Calculated properties

Task: estimate the r²SCAN result for CaSiZn [P63/mmc].
Answer: resistivity times mean free path along worst axis 38.5 ×10⁻¹⁶ Ω m²

Task: estimate the r²SCAN result for Y6Cu8P8O3 [C222].
Answer: mean Bader basin volume (Y) 14.5 Å³, mean Bader basin volume (Cu) 12.2 Å³, mean Bader basin volume (P) 20.3 Å³ and mean Bader basin volume (O) 13.1 Å³

Q: What does r²SCAN give for Al6CaPd [P4/mmm]?
A: The bulk modulus is 81 GPa.

Q: What does r²SCAN give for Mg2P2Rh5Zn [P4/mbm]?
A: The quadrupole coupling size (Zn) is 2.76 MHz, the highest NQR line (Zn) is 0.828 MHz, the field gradient Vzz (P) is -2.80 ×10²¹ V/m² and the field gradient's asymmetry (P) is 0.45.

Task: estimate the r2SCAN + spin-orbit coupling result for BaBiLaO6Sr [P222].
Answer: valence spin splitting 0.00 meV, valence spin splitting coefficient α 0.11 eV Å and conduction spin splitting 0.00 meV

Q: What does r²SCAN give for Ag2AlMg3Y3 [P-62m]?
A: The width of hyperbolic range is 0.00 eV and the mean interband ε2 from 800 to 2500 nm is 35.

Q: What does r2SCAN+rVV10 give for CaMg(HAsO4)2·2H2O [P-1]?
A: The volume is 10 Å³/atom.

Task: estimate the r²SCAN result for As4Ca2Cu3Mg [P-4m2].
Answer: wavelength (dip in reflectance) 720 nm and reflectance (dip in reflectance) 29 %